DFT results

cubic ZrO2 (111) slab model (space group P-43m, 5 cation layers, no substrate), 2 H2O adsorbed on each surface per 45 Å² cell by r2SCAN+rVV10 (remark: not checked against measurements; the film left that phase as it relaxed, and what it became depends on the search; sensitive to the arrangement of H) -> mean bond length of OH bound to 3 cations (at the face with the higher vacuum level) 2.34 Å, mean Bader charge of OH bound to 3 cations (at the face with the higher vacuum level) -0.70 e